DFT results

Sn2CdMgP4 (space group I-4), temperature: 600, bands: hse06, carriers: electrons, doping: 19 by r2SCAN's bands fitted to HSE06's (with spin-orbit coupling) → E_CBM − E_VBM of the bands used (HSE06+SOC) 1.72 eV
Ta3Ti5Ba3LiO21 (space group Cmc21) by Boltzmann equation in r2SCAN → coherence fraction κC/(κP + κC) at 300 K from r2SCAN BTE calculations 43.80 %, mean relative phonon linewidth at 300 K (BTE, r2SCAN) 4.10 %
ZnMgTeS (space group R3m) by r2SCAN's bands fitted to HSE06's (with spin-orbit coupling) → E_CBM − E_VBM of the bands used (HSE06+SOC) 2.12 eV
CoNdSi2 (space group Cmcm) by r²SCAN → r2SCAN resistivity of a square wire of width 8 nm at 300 K, including any spin-orbit correction 29.1 micro-ohm cm, τ_Drude (300 K, r2SCAN, SOC-corrected where applicable) 7.3 fs, r2SCAN Ziman electron-phonon resistivity at 77 K, SOC-corrected where applicable 5.54 micro-ohm cm, Drude plasma energy at the r2SCAN level, with any correction for the spin-orbit interaction 4.40 eV, r2SCAN phonon-limited temperature coefficient of resistivity α at 300 K with any correction for spin-orbit coupling 0.367 % per K, ρ_max/ρ_min over directions (r2SCAN, SOC-corrected where applicable) 4.75